We ran r²SCAN on F on C's site in C (Fd-3m) (net spin 1 μB at charge +2 and 0 μB at charge +1) (remark: may be a broken-symmetry spin state; one charge would lose its carrier to a band; such values missed their lab check) and found that its relaxation energy in charge state +2, from the equilibrium geometry of charge state +1 is 0.12 eV, its SHR in charge state +2, from the geometry of charge state +1 is 2.2, its 1D effective phonon energy ħΩ, charge +2, +2/+1 CCD is 53 meV, its relaxation energy in charge state +1, from the equilibrium geometry of charge state +2 is 0.12 eV, its SHR in charge state +1, from the geometry of charge state +2 is 1.7 and its 1D effective phonon energy ħΩ, charge +1, +2/+1 CCD is 70 meV.